Simulation summary

crystal & space group & case & expt. & theory & result \\
\hline
orthorhombic B4 W1 Y1 & Pbam & temperature: 300 & - & DFT-HSE06 & lattice thermal conductivity along c at 300 K by the Boltzmann equation in HSE06 63.21 W/(m K) \\
monoclinic O6 Te1 Tl1 V1 & Cc & temperature: 300 & - & DFT-HSE06 & lattice thermal conductivity along c at 300 K by the Boltzmann equation in HSE06 1.83 W/(m K) \\
tetragonal ordered Sn0.5Ge0.5O2 & I4_1md & temperature: 300 & - & DFT-HSE06 & lattice thermal conductivity along c at 300 K by the Boltzmann equation in HSE06 24.75 W/(m K) \\
orthorhombic InVO4 & - & temperature: 300 & - & DFT-HSE06 & lattice thermal conductivity along c at 300 K by the Boltzmann equation in HSE06 10.59 W/(m K) \\
tetragonal Ag1 Al3 Sb2 Te2 & P-4m2 & temperature: 300 & - & DFT-HSE06 & lattice thermal conductivity along c at 300 K by the Boltzmann equation in HSE06 1.93 W/(m K) \\
tetragonal Al1 Be2 N4 P1 & I-42m & temperature: 300 & - & DFT-HSE06 & lattice thermal conductivity along c at 300 K by the Boltzmann equation in HSE06 111.95 W/(m K) \\
zinc-blende BeTe & - & temperature: 300 & - & DFT-HSE06 & lattice thermal conductivity along c at 300 K by the Boltzmann equation in HSE06 87.17 W/(m K) \\
monoclinic Ca2 O16 Te7 & C2 & temperature: 300 & - & DFT-HSE06 & lattice thermal conductivity along c at 300 K by the Boltzmann equation in HSE06 0.82 W/(m K) \\
cubic Al1 Ba2 O6 Ta1 & Fm-3m & temperature: 300 & - & DFT-HSE06 & lattice thermal conductivity along c at 300 K by the Boltzmann equation in HSE06 8.16 W/(m K) \\
triclinic Ag3 Au1 La4 Te8 & P1 & temperature: 300 & - & DFT-HSE06 & lattice thermal conductivity along c at 300 K by the Boltzmann equation in HSE06 0.39 W/(m K) \\
monoclinic O11 Sn1 Ta4 & P2/c & temperature: 300 & - & DFT-HSE06 & lattice thermal conductivity along c at 300 K by the Boltzmann equation in HSE06 5.05 W/(m K) \\
AlSiCN & P3m1 & temperature: 300 & - & DFT-HSE06 & lattice thermal conductivity along c at 300 K by the Boltzmann equation in HSE06 243.22 W/(m K) \\
Sc10O6Se9 & C2/m & temperature: 300 & - & DFT-HSE06 & lattice thermal conductivity along c at 300 K by the Boltzmann equation in HSE06 3.84 W/(m K) \\
rhombohedral Ga3 K1 P4 Zn1 & R3m & temperature: 300 & - & DFT-HSE06 & lattice thermal conductivity along c at 300 K by the Boltzmann equation in HSE06 1.81 W/(m K) \\
Be6SiO8 & P-42m & temperature: 300 & - & DFT-HSE06 & lattice thermal conductivity along c at 300 K by the Boltzmann equation in HSE06 108.79 W/(m K) \\
cubic Ba2 Ga1 O6 Ta1 & Fm-3m & temperature: 300 & - & DFT-HSE06 & lattice thermal conductivity along c at 300 K by the Boltzmann equation in HSE06 7.55 W/(m K) \\
TlSrHfTaO6 & P4/nmm & temperature: 300 & - & DFT-HSE06 & lattice thermal conductivity along c at 300 K by the Boltzmann equation in HSE06 3.07 W/(m K) \\
monoclinic Bi2 O11 Ti4 & C2/c & temperature: 300 & - & DFT-HSE06 & lattice thermal conductivity along c at 300 K by the Boltzmann equation in HSE06 2.33 W/(m K) \\
cubic Au3 Ge2 P6 Si3 & I-43m & temperature: 300 & - & DFT-HSE06 & lattice thermal conductivity along c at 300 K by the Boltzmann equation in HSE06 0.50 W/(m K) \\
orthorhombic O4 Sn1 Zr1 & Cmmm & temperature: 300 & - & DFT-HSE06 & lattice thermal conductivity along c at 300 K by the Boltzmann equation in HSE06 41.21 W/(m K) \\
hexagonal Ir2 O6 Pb1 Sn1 & P6_3/m & temperature: 300 & - & DFT-HSE06 & lattice thermal conductivity along c at 300 K by the Boltzmann equation in HSE06 2.61 W/(m K) \\
SnGe2N2 & Cmc21 & temperature: 300 & - & DFT-HSE06 & lattice thermal conductivity along c at 300 K by the Boltzmann equation in HSE06 30.50 W/(m K); rise in the lattice thermal conductivity in HSE06 at 300 K with one isotope of each element 6.3 % \\
schiavinatoite (NbBO4) & - & temperature: 300 & - & DFT-HSE06 & lattice thermal conductivity along c at 300 K by the Boltzmann equation in HSE06 49.65 W/(m K) \\
monoclinic Al4 Be1 S7 & C2 & temperature: 300 & - & DFT-HSE06 & lattice thermal conductivity along c at 300 K by the Boltzmann equation in HSE06 16.73 W/(m K) \\
monoclinic O2 Ti1 & C2/m & temperature: 300 & O2 Ti1 (rutile, P42/mnm): thermal conductivity 10 W/(m K) (along c, 300 K) & DFT-HSE06 & lattice thermal conductivity along c at 300 K by the Boltzmann equation in HSE06 6.86 W/(m K) \\
trigonal O6 Rh2 W1 & P-31m & temperature: 300 & - & DFT-HSE06 & lattice thermal conductivity along c at 300 K by the Boltzmann equation in HSE06 28.72 W/(m K) \\
Ba3SrGa4Al2O12Te & Cm & temperature: 300 & - & DFT-HSE06 & lattice thermal conductivity along c at 300 K by the Boltzmann equation in HSE06 1.12 W/(m K) \\
kyanite (Al2SiO5) & P-1 & temperature: 300 & thermal conductivity 14.18 W/(m K) (kyanite, 295 K) & DFT-HSE06 & lattice thermal conductivity along c at 300 K by the Boltzmann equation in HSE06 23.06 W/(m K) \\
InAl4N5 & Cmc21 & temperature: 300, grain: 20 & - & DFT-HSE06 & lattice thermal conductivity along c at 300 K by the Boltzmann equation in HSE06 79.84 W/(m K) \\
triclinic Mg4 O34 Zr15 & P-1 & temperature: 300 & - & DFT-HSE06 & lattice thermal conductivity along c at 300 K by the Boltzmann equation in HSE06 1.98 W/(m K) \\
tetragonal As1 Ga2 Li1 Se2 & I-4m2 & temperature: 300 & - & DFT-HSE06 & lattice thermal conductivity along c at 300 K by the Boltzmann equation in HSE06 7.71 W/(m K) \\
orthorhombic K2 Pd3 Te4 & Fddd & temperature: 300 & - & DFT-HSE06 & lattice thermal conductivity along c at 300 K by the Boltzmann equation in HSE06 0.18 W/(m K) \\